Calculations on the (112) face of GaFeRh₂ (space group I4/mmm, no. 139) with r²SCAN yield a meta-GGA (r2SCAN) adsorption energy for *O of 0.13 eV. Calculations on Ag₃NaO₄ (space group P2₁/c, no. 14) with r²SCAN yield a crystallographic density Dx of 6.44 g/cm3, a formation energy ΔEcp relative to the most competing phases of 56 meV/atom and an E_coh of 3.09 eV per atom. Calculations on the (010) face of Pd₅TiMg₄ (space group Cmmm, no. 65) (slab: large) with r²SCAN yield a meta-GGA (r2SCAN) adsorption energy for *O of -0.31 eV, a r2SCAN-calculated adsorption energy E_ads for CO of -1.07 eV and an E_ads(O) − E_ads(CO) (r²SCAN) of 0.76 eV. With r²SCAN, we obtain for Co₅Mg₂SiB₂ (space group P4/mbm, no. 127) a formation energy from the elements of -0.28 eV per atom.